Simulation summary

With r2SCAN+rVV10, we obtain for a Sc$_{4}$FeGa$_{3}$(110) slab (space group P4/mmm) (9.1 Å film) a total magnetic moment per atom of 0.30 μB per atom. Calculations on CsNaPb2Br6 (space group R3) with r2SCAN meta-GGA yield an a-axis length of 7.957 angstrom and a cell length c of 20.85 angstrom. Calculations on a free-standing 2D crystal of InGa$_{2}$Te$_{3}$ (space group C2/m) (1 layer) with rev-vdW-DF2 yield an E$_{f}$ of -0.23 eV/atom. With HSE06 hybrid DFT, we obtain for a slab cut parallel to the (100) plane of TlHBr$_{2}$ (about 7 Å thick (on the ordered crystal's own axes), with Cl for the outermost Br) a calculated smallest direct gap of 3.721 eV.